Simulation summary

amorphous Al2O3 with 7.2 OH per nm², reaction MoCl5 → MoCl4* + Cl* at a full inhibitor layer of octylphosphonic acid (bound by OctPO3H2 → OctPO3H2*; 4.5 per nm²), less one molecule per cell,, 1.11 nm² cell | r²SCAN+rVV10 (remark: an unconfirmed saddle; one patch of a glass that a learned potential made; the reference layer relaxed to a lower form; the slab has a lower form) | Bader net atomic charge of the reacting Al at the saddle point 2.58 e | Bader net atomic charge of the reacting O at the saddle point -1.21 e | Bader net atomic charge of the reacting Mo at the saddle point 2.18 e | Bader net atomic charge of the reacting Cl at the saddle point -0.65 e